## bond scission of adsorbed (CH3)3CNH that gives (CH3)3CN* and H* on molybdenum (111)
RPBE//rev-vdW-DF2 results
remark: not checked against measurements
energy of reaction with all species adsorbed separately: 0.14 eV

## bond scission of adsorbed CO2 that gives CO* and O* on ruthenium (10-15)
r²SCAN+rVV10//rev-vdW-DF2 results
remark: not checked against measurements
energy of reaction with all species adsorbed separately: -1.00 eV